Computed values

[r2SCAN] TaTi4N4 in I4/m, No. 87, neutral Ti vacancy defect, 36-atom cell: density of states N(E) averaged over approximately EF ± 0.4 eV = 0.423 states/eV per atom
[mBEEF] Al3NbTi2 in P-3m1, No. 164, Ta replacing Nb, 1 in 6: density of states N(E) averaged over approximately EF ± 0.4 eV = 0.639 states/eV per atom
[MGGAC] AlTi2C in R3m, No. 160: density of states N(E) averaged over approximately EF ± 0.4 eV = 0.381 states/eV per atom
[PBEsol] Sn8Ge3Si5 in Pm, No. 6, In replacing Sn (site 7 of 8), 1 in 16: density of states N(E) averaged over approximately EF ± 0.4 eV = 0.150 states/eV per atom
[PBEsol] MgTaOs2 in P4/mmm: density of states N(E) averaged over approximately EF ± 0.4 eV = 0.628 states/eV per atom, isotropic shear modulus μ (Hill approximation) = 104.7 GPa, Hill-averaged Young's modulus = 269.2 GPa, elastic constant C11 = 369.1 GPa, elastic constant C12 = 170.9 GPa, elastic constant C13 = 142.0 GPa
[HSE06] Pt3RuLa2As4 in P-4m2, No. 115: density of states N(E) averaged over approximately EF ± 0.4 eV = 0.345 states/eV per atom
[WC] AgAl2Te4 in P-42m: density of states N(E) averaged over approximately EF ± 0.4 eV = 0.417 states/eV per atom
[r2SCAN] MoNbTaP3 in P3m1, No. 156, W replacing Ta, 1 in 4: density of states N(E) averaged over approximately EF ± 0.4 eV = 0.362 states/eV per atom